Crystal, Space group, System, Theory, Substitutional energy [eV]
β-PbO2, P42/mnm, "Si substituting for Pb, 1 in 8", r²SCAN, -4.01
InYO₃, "P6₃cm, hexagonal", "indium-site palladium (Pd_In), on 1 of 6 sublattice sites", r²SCAN, 4.30